formula	symmetry	functional	V/N [Å³ per atom]
Pd6Ba2GeAs	R-3m, rhombohedral	PBEsol	21.2
TaCuAg2Te4	P-42m, tetragonal	PET-OMat-S (machine-learned potential)	31.5